Computed values

1. D023 Pd3Tl, point defect B_i: r2SCAN binding energy of one added B atom 0.97 eV, volume that one added B atom takes up 9.2 Å³, change of the cell's net moment with one B atom added 0.00 μB
2. EuPd3 (Pm-3m), interstitial B: r2SCAN binding energy of one added B atom 1.89 eV, volume that one added B atom takes up 6.1 Å³